Compound & Symmetry & Method & Volume [Å³/atom] \\
\hline
Rb2ScSbTe4 & P2/m & mBEEF & 36 \\
orthorhombic Ba3SrBi2S & No. 71 & AM05 & 42 \\